Simulation summary

We ran PBEsol on Sr2Cu2GeSi (P4mm) and found that its density of states within about 0.4 eV of the Fermi level is 0.496 states/eV per atom.

We ran LDA on the neutral V_S defect in Ti₆CoS₂ (P31m, no. 157) (27 atoms/cell) and found that its density of states within about 0.4 eV of the Fermi level is 0.993 states/eV per atom.

When CrB-type TaB is calculated with vdW-DF-cx, the density of states within about 0.4 eV of the Fermi level is 0.210 states/eV per atom.

When TaW₃S₂Se₆ (P6̄m2, no. 187) is calculated with optB88-vdW, the density of states within about 0.4 eV of the Fermi level is 0.179 states/eV per atom, the shear modulus (Hill average) is 30.27 GPa, the Young's modulus (Hill average) is 75.57 GPa, the elastic constant C11 is 182.7 GPa, the elastic constant C12 is 48.62 GPa and the elastic constant C13 is 10.45 GPa.

We ran r2SCAN on the neutral V_Sn defect in BaMn₂Sn₂ (I4/mmm, no. 139) (25 atoms/cell) and found that its density of states within about 0.4 eV of the Fermi level is 0.411 states/eV per atom, its net spin moment of the cell is 0.043 μB and its largest spin moment on one atom is 3.898 μB.

When LaAg₄Zn (F4̄3m, no. 216) is calculated with r2SCAN+rVV10, the density of states within about 0.4 eV of the Fermi level is 0.443 states/eV per atom.

We ran r2SCAN on Co₁₀Ni₃Pt₃ (Imm2, no. 44) and found that its density of states within about 0.4 eV of the Fermi level is 0.876 states/eV per atom, its spin polarisation near the Fermi level is -68.41 %, its largest spin moment on one atom is 2.030 μB and its energy of mixing from Co5Pt3 and Co5Ni3 in the Cmmm structure is 3.930 meV/atom.

We ran r2SCAN+rVV10 on the neutral Hᵢ defect in HfTa₃C₂ (P6₃/mmc, no. 194) (48 atoms/cell) and found that its density of states within about 0.4 eV of the Fermi level is 0.509 states/eV per atom.

When Ta12Sn3Au (Fm-3) is calculated with SG4, the density of states within about 0.4 eV of the Fermi level is 1.052 states/eV per atom and the energy of mixing from Ta3Sn and Ta3Au in the Pm-3n structure is 20.21 meV/atom.

We ran HSE06 on a sheet of PtTa2S4Se2 and found that its density of states within about 0.4 eV of the Fermi level is 0.087 states/eV per atom.

When the Nb_Ta defect in Ti₃TaIn₂C₂ (P3m1, no. 156) (1 of 4 replaced) is calculated with r2SCAN+SOC, the density of states within about 0.4 eV of the Fermi level is 0.351 states/eV per atom.

We ran r2SCAN on the neutral v_C defect in V₂W₃CN₄ (P3m1, no. 156) (40 atoms/cell) (remark: doubtful: the average over energy may be far from the value at the Fermi level itself, and can even change the other way) and found that its density of states within about 0.4 eV of the Fermi level is 0.444 states/eV per atom.

We ran PBEsol on the Au_Cu defect (site 3 of 9) in Pd₂AgCu₉Sn₄ (Pm, no. 6) (1 of 18 replaced) and found that its density of states within about 0.4 eV of the Fermi level is 0.305 states/eV per atom.

When RuPt₄Cu₂Al (P4/mmm, no. 123) is calculated with PBEsol, the density of states within about 0.4 eV of the Fermi level is 0.938 states/eV per atom.

When Nb substituting for Mo in MoAgCl6 (R-3) (1 in 4) is calculated with BEEF-vdW, the density of states within about 0.4 eV of the Fermi level is 0.369 states/eV per atom, the spin polarisation near the Fermi level is 88.38 %, the net spin moment of the cell is 3 μB and the largest spin moment on one atom is 0.916 μB.

We ran r2SCAN+SOC on Ga substituting for Al (next to 6 Al, 2 Ir and 5 Pd) in IrPd3Al4 (R3) (1 in 16) and found that its density of states within about 0.4 eV of the Fermi level is 0.366 states/eV per atom.